Computed values

Calculations on full-Heusler MnRh₂Sb (space group Fm3̄m, cubic) with hybrid DFT (HSE06) yield a calculated band-gap energy of 0.0 eV.
Calculations on rhombohedral Ir₂NiAu₂ (space group R3̄m, rhombohedral) with hybrid DFT (HSE06) yield a calculated band-gap energy of 0.0 eV.
With DFT (r2SCAN), we obtain for zinc blende Sn₀.₅Ge₀.₅ (-2.25% biaxial strain in (110), no Poisson relaxation) a calculated band-gap energy of 0.0 eV.
Calculations on rhombohedral RbInC₂O₆ (space group R3̄, rhombohedral) with DFT-LDA yield a calculated band-gap energy of 3.4 eV.
Calculations on TiHfPtSe6 (space group P312) with rVV10 yield a calculated band-gap energy of 0.3 eV.
Calculations on tetragonal Ba₂PtAgN (space group P4/mmm, tetragonal) with hybrid DFT (HSE06) yield a calculated band-gap energy of 0.0 eV.
Calculations on orthorhombic TaVIr₂O₈ (space group Immm, orthorhombic) (+1% biaxial strain in (001), no Poisson relaxation) with DFT (PBEsol) yield a calculated band-gap energy of 0.0 eV.
Calculations on PbF4 (space group I4/mmm) with DFT (r2SCAN) yield a calculated band-gap energy of 2.5 eV.
Calculations on hexagonal Nb₃Ti₃Ge₂Si (space group P6̄2m, hexagonal) with hybrid DFT (HSE06) yield a calculated band-gap energy of 0.0 eV.
With HISS, we obtain for ilmenite-type ZnGeO3 (space group R-3) a calculated band-gap energy of 5.6 eV.
Calculations on orthorhombic ordered Nb₀.₅Ta₀.₅Mo₂ (space group Cmmm, orthorhombic) with vdW-DF2 yield a calculated band-gap energy of 0.0 eV.
Calculations on cubic SrCaAgBi (space group F4̄3m, cubic) (same cell size and shape as SrCaAgSb) with hybrid DFT (HSE06) yield a calculated band-gap energy of 0.2 eV.